[r²SCAN+rVV10] a-SiO2, 1.4 free OH per square nanometre, ligand transfer O* + SOF2 → O-SOF* + F*, which hands F to a top Si atom (originally bonded to 4 O), simulation cell with a 1.45 nm² cross-section parallel to the surface (remark: one patch of a glass that a learned potential made; the site is in a strained three-membered ring; the surface is metastable, as it has a lower form): F-Si distance at the transition state (a bond that the reaction forms) = 1.82 Å, S-O distance at the transition state (a bond that the reaction forms) = 2.29 Å, S-F distance at the transition state (a bond that the reaction breaks) = 1.94 Å, lower bound on the transition state's imaginary frequency = 114 cm-1